r²SCAN+D3(BJ)-ATM run on BeZn4S5 (I-4m2), B substituting for Zn (site 2 of 2), 1 in 20 (remark: doubtful: it includes the strain energy of another functional's geometry) finished: energy of substitution = 4.03 eV
HISS run on ordered In0.5Ga0.5AlBSb3 (C2) finished: mh* (harmonic average over directions) = 0.166 m₀, highest phonon frequency at q = 0 for the cell used in the calculation = 530.2 cm⁻¹, energy relative to the composition-weighted average of InAlBSb3 and GaAlBSb3 in their Imm2 forms = 4.689 meV atom⁻¹
LDA run on Ge2Sb4STe7 (Cm), neutral Sb-on-Ge antisite (6-fold site), 42-atom cell, from the pure elements (remark: doubtful: it includes the strain energy of another functional's geometry) finished: ΔEf = 0.14 eV
WC run on diiron trioxide(10-11) surface (R-3c), film thickness 7.8 Å finished: N(E) within ~0.2 eV of EF = 0.618 states/eV per atom, DOS spin polarization near EF = -52.51 %, maximum site-projected spin moment = 2.423 Bohr magnetons
HSE06 run on In4Ca2O7N (P1), distant dopant pair (remark: doubtful) finished: calculated maximum gap around the Fermi energy = 1.632 eV
HSE06 run on intermetallic TaW3Mo4 (Pmmm), neutral molybdenum vacancy (next to 8 W), supercell size: 32 atoms finished: N(E) within ~0.4 eV of EF = 0.398 states/eV per atom
HSE06 run on Zr3O (P6322), (11-20) surface, 5.6 Å film finished: calculated electronic band gap = 0.00 eV
PBEsol run on DyAg2In (Fm-3m) finished: magnetic moment per atom = 1.19 μB/atom